Computed values

PET-OMAD-S (machine-learned potential) predicts that a neutral C-on-Si antisite (site 1 of 3) in 6H-SiC [P63mc] (48-atom cell, C-rich) has a defect formation energy of 3.16 eV.